DFT results

According to mBJ, Cl$_{6}$CsI in R$\bar{3}$ (-4.5% (0001) biaxial strain) has a threshold energy for strong absorption (10 per micrometer) of 2.951 eV, a reflectivity R(λ = 589 nm) of 15.45 %, a real refractive index (589 nm) of 2.295, an optical constant k at λ = 589 nm of 0.000, a real refractive index (193 nm) of 0.069 and an optical constant k at λ = 193 nm of 0.000.
At the DFT-r2SCAN level, ordered In$_{0.75}$Ga$_{0.25}$N in R$\bar{3}$m (under 7.5 GPa pressure) shows a V/N of 11.4 Å³/atom.
According to MACE-MPA-0 (machine-learned potential), O$_{2}$Zr in C2/m has a formation enthalpy of -3.48 eV/atom. Experimentally, O2Zr (baddeleyite, P21/c) has a formation enthalpy of -258.2 kcal/mol, or -3.732 eV/atom.
At the GLLB-SC level, SSeSnZn in P6$_{3}$mc (+0.5% (0001) biaxial strain) shows a conduction-band effective mass of 0.46 m0.
At the HISS level, CMgMn$_{2}$ in R3m shows a D(E) averaged from about 0.2 eV below to about 0.2 eV above E$_{F}$ of 0.215 states/eV per atom, a spin polarization near the Fermi level of 31.14 % and a maximum site-projected spin moment of 4.035 μ_B.
According to MACE-MPA-0 (machine-learned potential), AlAsO$_{4}$ in P1 has a S-wave velocity of the polycrystalline material of 2.960 km/s and a Debye temperature from elastic constants of 374.9 K.
At the DFT-PBEsol level, C$_{3}$LuN$_{6}$Sc in Cm shows a calculated bandgap energy of 1.93 eV.
At the PET-MAD-S 1.6 (machine-learned potential) level, Co$_{2}$Si$_{2}$Y in I4/mmm shows a V/N of 14.4 Å³/atom.
According to DFT-PBEsol, ordered K$_{0.5}$Li$_{0.5}$NbS$_{3}$ in R3 (+2% (10$\bar{1}$0) biaxial strain) has a directionally averaged hole effective mass (harmonic mean) of 0.659 m0, a strain energy of 2.783 meV per atom and a mean in-plane normal stress in the tension-positive convention of 0.944 GPa.
At the PET-OMat-S+D3(BJ) (machine-learned potential) level, C$_{20}$H$_{10}$N$_{4}$S$_{2}$ in P$\bar{1}$ shows a V/N of 10.9 Å³/atom.
According to PET-MAD-S 1.6 (machine-learned potential), InLaSeTe in Pm has a VRH shear modulus G of 24.99 GPa, a Young's modulus (Voigt–Reuss–Hill average) of 63.92 GPa, a ν$_{H}$ of 0.279, a longitudinal wave speed c$_{L}$ in a polycrystal of 3.553 km/s, a S-wave velocity of the polycrystalline material of 1.968 km/s and a Debye temperature from elastic constants of 211.0 K.
According to PET-MAD-S 1.6 (machine-learned potential), KHSe in P21/m (on the lattice of RbHSe) has an incompressibility of 7 GPa.
At the BEEF-vdW level, Cu$_{2}$HgSSnTe$_{3}$ in Cm (remark: doubtful: it includes the strain energy of another functional's geometry) shows a formation enthalpy of -0.14 eV/atom.
According to DFT-HSE06, YNi2 in Fd-3m has a softest optical mode frequency at q = 0 (negative if unstable) of 117.9 cm-1.
According to DFT-HSE06, MnGeSe4 in C2/m (spins ferromagnetic) has a calculated bandgap energy of 0.00 eV.
According to DFT-r2SCAN, S$_{4}$SbSr in P$\bar{1}$ (+3% (001) biaxial strain, out-of-plane dimension fixed) has a conduction-band effective mass of 0.58 m0.